First-principles data

We ran B3LYP-D4/C-PCM on the first intermediate in the aqueous cleavage of the Si-Ge bond of Si(OH)3-GeH3 (a cluster model of SiGe) by HF (3 further explicit waters, etchant at 1 mol/L, associative path; at this point: adduct) and found that its Si–Ge(leaving group) distance is 2.403 Å, its d(Si–F) of the new bond is 1.760 Å and its angle of the new bond relative to the bond to the leaving group is 88 deg.

When the second transition state in the aqueous oxidation of the Si-Ge bond of SiH(GeH3)(SiH3)-GeH3 (a cluster model of SiGe) by H2O2 (3 further explicit waters, etchant at 1 mol/L, multistep oxidation; at this point: Ge-O forms, Si-Ge breaks, O-O breaks and 2 H transfers) is calculated with B3LYP-D4/C-PCM, the Si–Ge(leaving group) distance is 2.574 Å and the magnitude of the imaginary wavenumber is 301 1/cm.

When the second intermediate in the aqueous cleavage of the Si-Ge bond of SiH2(GeH3)-GeH3 (a cluster model of SiGe) by water (3 further explicit waters, in pure water, associative path; at this point: with the bond broken and a new group on the center) is calculated with B3LYP-D4/C-PCM, the Si–Ge(leaving group) distance is 4.123 Å, the d(Si–O) of the new bond is 1.678 Å and the angle of the new bond relative to the bond to the leaving group is 48 deg.

We ran B3LYP-D4/C-PCM on the third transition state in the aqueous cleavage of the Si-Ge bond of SiH2(GeH3)-GeH3 (a cluster model of SiGe) by OH⁻ with N(CH3)4⁺ (3 further explicit waters, etchant at 1 mol/L, its parts already together, associative path; at this point: H transfer) and found that its Si–Ge(leaving group) distance is 4.148 Å and its magnitude of the imaginary wavenumber is 1348 1/cm.

When the first intermediate in the aqueous cleavage of the Si-Ge bond of SiH(GeH3)(OH)-GeH3 (a cluster model of SiGe) by HF (3 further explicit waters, etchant at 1 mol/L, associative path; at this point: adduct) is calculated with B3LYP-D4/C-PCM, the Si–Ge(leaving group) distance is 2.544 Å, the d(Si–F) of the new bond is 1.788 Å and the angle of the new bond relative to the bond to the leaving group is 177 deg.

We ran B3LYP-D4/C-PCM on the first intermediate in the cleavage of the Si–Ge bond of the SiGe cluster model SiH(GeH₃)₂-GeH₃ by OH⁻ in water (3 further explicit waters, etchant at 1 mol/L, associative path; at this point: adduct) and found that its Si–Ge(leaving group) distance is 2.391 Å, its d(Si–O) of the new bond is 1.822 Å and its angle of the new bond relative to the bond to the leaving group is 93 deg.

We ran B3LYP-D4/C-PCM on the second transition state in the aqueous cleavage of the Si-Ge bond of Si(OSiH3)3-GeH3 (a cluster model of SiGe under its native oxide) by OH⁻ (3 further explicit waters, etchant at 1 mol/L, associative path; at this point: Si-Ge breaks) and found that its Si–Ge(leaving group) distance is 2.884 Å and its magnitude of the imaginary wavenumber is 88 1/cm.

We ran B3LYP-D4/C-PCM on the first transition state in the aqueous oxidation of the Si-Ge bond of SiH2F-GeH3 (a cluster model of SiGe) by peracetic acid (3 further explicit waters, etchant at 1 mol/L, multistep oxidation; at this point: Si-O forms and H transfer) and found that its Si–Ge(leaving group) distance is 2.403 Å, its magnitude of the imaginary wavenumber is 362 1/cm, its silicon–oxygen separation along the forming bond is 2.072 Å and its entering group–reaction centre–leaving group angle is 82 deg.

We ran B3LYP-D4/C-PCM on the intermediate in the aqueous cleavage of the Si-Ge bond of Si(GeH3)(OH)2-GeH3 (a cluster model of SiGe) by water (helped by F⁻) (3 further explicit waters, etchant at 1 mol/L, direct path with no adduct; at this point: with the bond broken and a new group on the center) and found that its Si–Ge(leaving group) distance is 4.453 Å.

When the second transition state in the aqueous cleavage of the Si-Ge bond of Si(GeH3)(OH)2-GeH3 (a cluster model of SiGe) by acid hydrolysis with H3O⁺ (3 further explicit waters, etchant at 1 mol/L, direct path with no adduct; at this point: 2 H transfers) is calculated with B3LYP-D4/C-PCM, the Si–Ge(leaving group) distance is 4.146 Å and the magnitude of the imaginary wavenumber is 916 1/cm.

When the SiGe model cluster Si(GeH₃)(OH)₂-GeH₃ at the first transition state of its silicon–germanium bond cleavage by H₃PO₄ in aqueous medium (3 further explicit waters, etchant at 1 mol/L, associative path; at this point: Si-O forms) is calculated with B3LYP-D4/C-PCM, the Si–Ge(leaving group) distance is 2.391 Å, the magnitude of the imaginary wavenumber is 95 1/cm, the silicon–oxygen separation along the forming bond is 2.219 Å and the entering group–reaction centre–leaving group angle is 79 deg.

We ran B3LYP-D4/C-PCM on the first intermediate along the pathway for aqueous Si–Ge cleavage by HF in SiGe modeled as the Si(SiH₃)₂(OH)-GeH₃ cluster (3 further explicit waters, etchant at 1 mol/L, associative path; at this point: adduct) and found that its Si–Ge(leaving group) distance is 2.603 Å, its d(Si–F) of the new bond is 1.787 Å and its angle of the new bond relative to the bond to the leaving group is 176 deg.

When the intermediate in the aqueous cleavage of the Si-Ge bond of SiH2(GeH3)-GeH3 (a cluster model of SiGe) by water (helped by NH3) (3 further explicit waters, etchant at 1 mol/L, direct path with no adduct; at this point: with the bond broken and a new group on the center) is calculated with B3LYP-D4/C-PCM, the Si–Ge(leaving group) distance is 4.166 Å, the d(Si–O) of the new bond is 1.668 Å and the angle of the new bond relative to the bond to the leaving group is 48 deg.

When the third transition state in the aqueous cleavage of the Si-Ge bond of SiH2(OH)-Ge(SiH3)3 (a cluster model of SiGe) by water (3 further explicit waters, in pure water, associative path; at this point: H transfer) is calculated with B3LYP-D4/C-PCM, the Si–Ge(leaving group) distance is 4.868 Å and the magnitude of the imaginary wavenumber is 1408 1/cm.

When gaseous Si(GeH3)F3 (name: trifluoro(germyl)silane) is calculated with ωB97X-D3(BJ), the interatomic distance d(Si-Ge) is 2.352 Å, the distance from the silicon centre to a ligand fluorine atom is 1.586 Å, the ∠F–Si–F is 107 deg and the F-Si-Ge bond angle is 112 deg.

We ran B3LYP-D4/C-PCM on the second intermediate in the aqueous cleavage of the Si-Ge bond of Si(GeH3)2F-GeH3 (a cluster model of SiGe) by water (3 further explicit waters, in pure water, associative path; at this point: with the bond broken and a new group on the center) and found that its Si–Ge(leaving group) distance is 4.271 Å, its d(Si–O) of the new bond is 1.650 Å and its angle of the new bond relative to the bond to the leaving group is 41 deg.

When transition state 2 for aqueous-phase rupture of the Si–Ge bond by F⁻ in a SiHF₂-GeH₃ cluster representing SiGe (3 further explicit waters, etchant at 1 mol/L, associative path; at this point: Si-O forms) is calculated with B3LYP-D4/C-PCM, the Si–Ge(leaving group) distance is 2.442 Å, the magnitude of the imaginary wavenumber is 72 1/cm, the silicon–oxygen separation along the forming bond is 2.441 Å and the entering group–reaction centre–leaving group angle is 84 deg.

We ran B3LYP-D4/C-PCM on the first intermediate in the aqueous cleavage of the Si-Ge bond of Si(OSiH3)(GeH3)2-GeH3 (a cluster model of SiGe under its native oxide) by F⁻ (3 further explicit waters, etchant at 1 mol/L, associative path; at this point: adduct) and found that its Si–Ge(leaving group) distance is 2.402 Å, its d(Si–F) of the new bond is 1.830 Å and its angle of the new bond relative to the bond to the leaving group is 91 deg.

When the second transition state in the aqueous cleavage of the Si-Ge bond of Si(GeH3)(OH)2-GeH3 (a cluster model of SiGe) by water (helped by ethylenediamine) (3 further explicit waters, etchant at 1 mol/L, associative path; at this point: Si-Ge breaks and H transfer) is calculated with B3LYP-D4/C-PCM, the Si–Ge(leaving group) distance is 3.021 Å and the magnitude of the imaginary wavenumber is 89 1/cm.

When the first intermediate in the aqueous cleavage of the Si-Ge bond of SiH(SiH3)2-GeH3 (a cluster model of SiGe) by HF (3 further explicit waters, etchant at 1 mol/L, associative path; at this point: adduct) is calculated with B3LYP-D4/C-PCM, the Si–Ge(leaving group) distance is 2.579 Å, the d(Si–F) of the new bond is 1.871 Å and the angle of the new bond relative to the bond to the leaving group is 176 deg.

We ran B3LYP-D4/C-PCM on the third transition state in the aqueous cleavage of the Si-Ge bond of SiH(SiH3)2-GeH3 (a cluster model of SiGe) by water (3 further explicit waters, in pure water, direct path with no adduct; at this point: 2 H transfers) and found that its Si–Ge(leaving group) distance is 4.095 Å and its magnitude of the imaginary wavenumber is 1326 1/cm.

We ran B3LYP-D4/C-PCM on the third transition state in the aqueous cleavage of the Si-Ge bond of SiH2(GeH3)-GeH3 (a cluster model of SiGe) by water (helped by ethylenediamine) (3 further explicit waters, etchant at 1 mol/L, associative path; at this point: H transfer) and found that its Si–Ge(leaving group) distance is 4.192 Å and its magnitude of the imaginary wavenumber is 1351 1/cm.

We ran B3LYP-D4/C-PCM on Si(OSiH₃)(GeH₃)₂-GeH₃(aq) (prior to attack on the bond marked by the dash) and found that its Si–Ge(leaving group) distance is 2.398 Å.

We ran B3LYP-D4/C-PCM on the second transition state in the aqueous cleavage of the Si-Ge bond of SiH2(OH)-Ge(GeH3)3 (a cluster model of SiGe) by water (3 further explicit waters, in pure water, direct path with no adduct; at this point: H transfer) and found that its Si–Ge(leaving group) distance is 4.758 Å and its magnitude of the imaginary wavenumber is 1437 1/cm.

We ran B3LYP-D4/C-PCM on the first transition state in the aqueous cleavage of the Si-Ge bond of Si(OSiH3)2(GeH3)-GeH3 (a cluster model of SiGe under its native oxide) by HF (3 further explicit waters, etchant at 1 mol/L, associative path; at this point: Si-F forms and 2 H transfers) and found that its Si–Ge(leaving group) distance is 2.396 Å, its magnitude of the imaginary wavenumber is 472 1/cm, its silicon–fluorine separation along the forming bond is 1.921 Å and its entering group–reaction centre–leaving group angle is 88 deg.

When the first intermediate in the aqueous oxidation of the Si-Ge bond of Si(GeH3)(OH)2-GeH3 (a cluster model of SiGe) by H2O2 with F⁻ (3 further explicit waters, etchant at 1 mol/L, its parts already together, multistep oxidation; at this point: adduct) is calculated with B3LYP-D4/C-PCM, the Si–Ge(leaving group) distance is 2.403 Å, the d(Si–F) of the new bond is 1.860 Å and the angle of the new bond relative to the bond to the leaving group is 85 deg.

We ran B3LYP-D4/C-PCM on the second intermediate in the aqueous cleavage of the Si-Ge bond of SiF3-GeH3 (a cluster model of SiGe) by HF (3 further explicit waters, etchant at 1 mol/L, associative path; at this point: with the bond broken and a new group on the center) and found that its Si–Ge(leaving group) distance is 3.865 Å.

When the first intermediate in the aqueous cleavage of the Si-Ge bond of SiH2(OH)-Ge(SiH3)3 (a cluster model of SiGe) by water (3 further explicit waters, in pure water, associative path; at this point: adduct) is calculated with B3LYP-D4/C-PCM, the Si–Ge(leaving group) distance is 2.484 Å.

When the third transition state in the aqueous cleavage of the Si-Ge bond of Si(GeH3)(OH)2-GeH3 (a cluster model of SiGe) by F⁻ with NH4⁺ (3 further explicit waters, etchant at 1 mol/L, its parts already together, associative path; at this point: H transfer) is calculated with B3LYP-D4/C-PCM, the Si–Ge(leaving group) distance is 4.069 Å and the magnitude of the imaginary wavenumber is 1302 1/cm.

We ran B3LYP-D4/C-PCM on the first intermediate in the aqueous cleavage of the Si-Ge bond of Si(OSiH3)3-GeH3 (a cluster model of SiGe under its native oxide) by OH⁻ (3 further explicit waters, etchant at 1 mol/L, associative path; at this point: adduct) and found that its Si–Ge(leaving group) distance is 2.401 Å.

When the second transition state in the aqueous oxidation of the Si-Ge bond of SiH2F-GeH3 (a cluster model of SiGe) by HO2⁻ (3 further explicit waters, etchant at 1 mol/L, multistep oxidation; at this point: Ge-O forms, Si-Ge breaks and O-O breaks) is calculated with B3LYP-D4/C-PCM, the Si–Ge(leaving group) distance is 2.544 Å and the magnitude of the imaginary wavenumber is 436 1/cm.

We ran B3LYP-D4/C-PCM on transition state 2 for aqueous-phase rupture of the Si–Ge bond by F⁻ in a SiH₂(OH)-Ge(SiH₃)₃ cluster representing SiGe (3 further explicit waters, etchant at 1 mol/L, associative path; at this point: Si-Ge breaks) and found that its Si–Ge(leaving group) distance is 2.585 Å and its magnitude of the imaginary wavenumber is 106 1/cm.